DFT results

At the DFT-r2SCAN level, K(IF₅)₂(HF₂) (I4/mcm, no. 140) shows an electron occupation of the 2p subshell per fluorine atom of 5.5 and a VBM-referenced center of mass of the occupied F 2p partial DOS of -2.71 eV. According to r2SCAN+rVV10, FrLa2AgS4 (Cmcm) has an electron occupation of the 4d subshell per silver atom of 9.8, a VBM-referenced center of mass of the occupied Ag 4d partial DOS of -3.44 eV, an electron occupation of the 5d subshell per lanthanum atom of 1.7, an electron occupation of the 4f subshell per lanthanum atom of 0.2, a VBM-referenced center of mass of the occupied La 4f partial DOS of -1.34 eV and an electron occupation of the 3p subshell per sulfur atom of 4.9. According to DFT-r2SCAN, LaAg₃Au (I4mm, no. 107) has an electron occupation of the 5d subshell per lanthanum atom of 2.2, an occupied La 5d band centre relative to EF of -2.44 eV, an electron occupation of the 4f subshell per lanthanum atom of 0.2, an occupied La 4f band centre relative to EF of -2.45 eV, an electron occupation of the 4d subshell per silver atom of 9.8 and an occupied Ag 4d band centre relative to EF of -4.76 eV. At the DFT-r2SCAN level, Mn₂FePd₈ (C2/m, no. 12) shows an electron occupation of the 3d subshell per manganese atom of 5.4, an occupied Mn 3d band centre relative to EF of -3.18 eV, an electron occupation of the 3d subshell per iron atom of 6.3, an occupied Fe 3d band centre relative to EF of -4.13 eV, an electron occupation of the 4d subshell per palladium atom of 9.4 and an occupied Pd 4d band centre relative to EF of -2.76 eV.